Simulation summary

With r²SCAN+D4, we obtain for rhombohedral NH4SiBr3 (space group R3c, #161) a magnetic moment per atom of 0.00 Bohr magnetons per atom.
Calculations on tetragonal Ag2MgO2 (space group P4_12_12, #92) with HSE06 yield a magnetic moment per atom of 0.00 Bohr magnetons per atom.
With HSE06, we obtain for LaOF (space group P42/mmc) a magnetic moment per atom of 0.00 Bohr magnetons per atom.
Calculations on orthorhombic caesium tellurate (Cs2TeO4) (space group Pnma, #62) with HSEsol yield a magnetic moment per atom of 0.00 Bohr magnetons per atom.